First-principles data

Crystal & Space group & System & Method & Remark & Q (V_Nb mechanism, equilibrium, Nb-rich, from the most stable site) [eV] & Equilibrium activation energy for diffusion by the Nb vacancy mechanism, relative to its most stable site (N-rich limit) [eV] \\
\hline
NbN & #187 & Sb impurity, element-rich limits at μ$_{i}$ = μ$_{i}$(pure element) or where a vacancy formation energy reaches zero, other compounds neglected & PBEsol on r2SCAN geometries & the same calculation in r2SCAN missed its lab check & 6.47 & 3.80 \\
Nb$_{4}$N$_{3}$ & #139 & Cd impurity, element-rich limits at μ$_{i}$ = μ$_{i}$(pure element) or where a vacancy formation energy reaches zero, other compounds neglected & RPBE on r2SCAN geometries & the same calculation in r2SCAN missed its lab check & 4.49 & 3.12 \\
Nb$_{2}$N & #162 & Sc impurity, element-rich limits at μ$_{i}$ = μ$_{i}$(pure element) or where a vacancy formation energy reaches zero, other compounds neglected & DFT (r2SCAN) & this method missed its lab check & 6.13 & 4.55 \\